Calculated properties

Ag2AlPdSc4 (R-3m) | DFT-r2SCAN | shear modulus G 36.1 GPa | Young's modulus E 96.0 GPa | Poisson's ratio 0.33 | volumetric mass density 5.68 g/cm³ | K 93.8 GPa | universal anisotropy index (5G_V/GR + KV/KR − 6) 0.98
BiI6MnRb (P312) | r2SCAN+U+rVV10 | DOS-weighted average of E − E_VBM over occupied Mn 3d states -3.52 eV | number of electrons in occupied 5p states per I atom 5.4 | DOS-weighted average of E − E_VBM over occupied I 5p states -1.28 eV